Computed values

* Zr<sub>2</sub>O in P-3m1, (11-20)-oriented surface, 8.2 Å film: GGA-PBEsol density of states within about 0.2 eV of the Fermi level 0.698 states/eV per atom
* CaNbBi2O8 in Cmmm, (010) surface, 10.7 Å film: HSE06 hybrid DFT density of states within about 0.2 eV of the Fermi level 0.103 states/eV per atom
* Hf<sub>2</sub>TaNbGe<sub>2</sub> in Immm, (1 0 0)-oriented surface, 3.8 Å film: HSE06 hybrid DFT density of states within about 0.2 eV of the Fermi level 1.094 states/eV per atom
* In<sub>3</sub>Se<sub>2</sub>S<sub>2</sub> in C2/m, (1 1 0)-oriented surface, 11.1 Å film: GGA-PBEsol density of states within about 0.2 eV of the Fermi level 0.239 states/eV per atom
* PtSn4-type IrSn<sub>4</sub>: r2SCAN meta-GGA (remark: doubtful) density of states within about 0.2 eV of the Fermi level 0.357 states/eV per atom
* Ba<sub>2</sub>PtAuAl<sub>4</sub> in Amm2: HSE06 hybrid DFT density of states within about 0.2 eV of the Fermi level 0.437 states/eV per atom
* Zr<sub>2</sub>TaFe, (110) slab, about 9 Å thick, with Mn for the outermost Fe: GGA-PBEsol density of states within about 0.2 eV of the Fermi level 0.993 states/eV per atom
* RbAmO2F2 in R-3m, (11-20) surface, 8.5 Å film: GGA-PBEsol (remark: doubtful) density of states within about 0.2 eV of the Fermi level 0.885 states/eV per atom, spin polarisation near the Fermi level 100 %